DFT results

Calculations on orthorhombic Cu3AgCo3 (Imm2) with GGA-PBEsol yield a net magnetic moment of 0.7 μB per atom. With HSE, we obtain for monoclinic Zn4Cd2STe2Se3 (Cm) (-2% (001) biaxial strain) a longest distance from S to its first shell of neighbours of 2.543 Å and a strain normal to the (001) plane of 1.454 %. Calculations on orthorhombic BNH5Br (Cmc21) with r2SCAN+D3(BJ) (remark: doubtful) yield a mean electron effective mass of 1.07 electron masses. Calculations on trigonal Al2LuScO6 (P-3m1) with GGA-PBEsol yield a formation energy of -3.3 eV per atom. With vdW-DF2, we obtain for monoclinic C26H16Te2 (P21/c) (remark: doubtful) a mean electron effective mass of 1.81 electron masses. Calculations on cubic MnMgF6 (Fm-3m) (parallel magnetic moments) with HSE yield a net magnetic moment of 0.4 μB per atom. Calculations on monoclinic ordered ZnSe0.2Te0.8 (Cm) (+1% [001] uniaxial strain) with Stillinger-Weber (force field) yield a volume of 27 Å³ per atom. With r²SCAN, we obtain for orthorhombic Hg2BeSSe2 (Cmc21) a lowest optical phonon at the zone centre (negative if imaginary) of 26.11 cm⁻¹. Calculations on monoclinic Si3Ge4 (C2/m) with HSE yield a calculated band gap of 1.1 eV. With LDA, we obtain for cubic InCuPd4 (F-43m) a volume of 16 Å³ per atom. Calculations on L12 SnPt3 (Pm-3m) (-1% [111] uniaxial strain) with HSE yield a calculated band gap of 0.0 eV. Calculations on Ga4NPAs2 (P3m1) with r²SCAN yield a formation energy of -0.3 eV per atom.